{"compound": "Sr2ZnO3", "space_group": "Imm2", "method": "HLE17", "remark": "doubtful", "directionally averaged hole effective mass (harmonic mean) [mₑ]": 4.967}
{"compound": "InGa3PSb2As", "space_group": "Pmm2", "system": "-3% uniaxial strain along [001], other dimensions held", "method": "r2SCAN+D3(BJ)-ATM", "strain energy [meV per atom]": 7.367, "axial stress under uniaxial loading (tensile positive) [GPa]": -3.047}
{"compound": "AsB4N2P", "space_group": "P3m1", "system": "sheared by +1.5% between the [11-20] and [0001] axes", "method": "DFT (PBEsol)", "remark": "without LO-TO splitting", "highest phonon wavenumber at q = 0 (without LO–TO splitting) [1/cm]": 987}
{"compound": "AlAs2B", "space_group": "R3m", "system": "biaxial ε∥ = +2%, (0001) plane", "method": "vdW-DF-cx", "volume [Å^3/atom]": 19.0}
{"compound": "B2AsSb", "space_group": "P-4m2", "system": "+1.5% shear strain between [100] and [001]", "method": "PET-OMat-S (machine-learned potential)", "directionally averaged lattice thermal conductivity κL at room temperature [W m-1 K-1]": 247.1, "κL perpendicular to c at room temperature [W m-1 K-1]": 283.0, "c-axis component of the lattice thermal conductivity tensor at room temperature [W m-1 K-1]": 175.3, "directionally averaged lattice thermal conductivity at room temperature without isotope scattering [W m-1 K-1]": 312.4}
{"compound": "Pt4Ru", "space_group": "I4/m", "method": "SevenNet-l3i5 (machine-learned potential)", "ΔEf [eV/atom]": -0.04}
{"compound": "HfZr2", "space_group": "P6/mmm", "system": "-1.5% (0001) biaxial strain, out-of-plane dimension fixed", "method": "rev-vdW-DF2", "softest optical mode frequency at q = 0 (negative if unstable) [1/cm]": 84.06}
{"compound": "Ag2PbS4Sr", "space_group": "I-42m", "system": "under uniaxial strain of -1.5% in the [100] direction", "method": "DFT (PBEsol)", "softest optical mode frequency at q = 0 (negative if unstable) [1/cm]": 50.45}
{"compound": "SrB2S4", "space_group": "Cccm", "method": "DFT (r2SCAN)", "remark": "without LO-TO splitting", "highest phonon wavenumber at q = 0 (without LO–TO splitting) [1/cm]": 794}
{"compound": "Pb3Si", "space_group": "Pmma", "method": "BLYP", "bulk modulus K [GPa]": 25}
{"compound": "Ge4PbSn", "space_group": "Imm2", "method": "hybrid DFT (HSE06)", "θD from elastic constants [K]": 255.2}
{"compound": "BaBiCaGe", "space_group": "Pmmm", "method": "hybrid DFT (HSE06)", "bulk modulus K [GPa]": 35}